{"compound": "Al2 O5 Si1", "space_group": "I41/amd", "method": "DFT (r2SCAN)", "heat of formation [eV per atom]": -3.19, "measured": "Al2 O5 Si1 (sillimanite, Pnma): formation enthalpy -2584 kJ/mol (298 K, optimised to fit calorimetry and reversal experiments, calorimetry plus phase equilibria)"}
{"compound": "Ag1 In1 Mo2 O8", "space_group": "P2/c", "method": "hybrid DFT (HSE06)", "heat of formation [eV per atom]": -1.64}
{"compound": "Na1 Nb1 O5 Si1", "space_group": "P21/c", "method": "DFT (r2SCAN)", "heat of formation [eV per atom]": -2.86}
{"compound": "Ac1 Sb1", "space_group": "Fm-3m", "method": "DFT (r2SCAN)", "heat of formation [eV per atom]": -1.52}
{"compound": "Ru3 Sc1 Ti2", "space_group": "P-3m1", "method": "DFT (r2SCAN)", "heat of formation [eV per atom]": -0.76}
{"compound": "Ba2 Be1 Te3", "space_group": "Pnma", "method": "DFT (r2SCAN)", "heat of formation [eV per atom]": -1.50}
{"compound": "vysotskite (PdS)", "space_group": "P42/m", "method": "hybrid DFT (HSE06)", "heat of formation [eV per atom]": -0.53, "measured": "formation enthalpy -75 kJ/mol"}
{"compound": "Be3 Co1 Se4", "space_group": "P-43m", "method": "DFT (r2SCAN)", "heat of formation [eV per atom]": -0.75}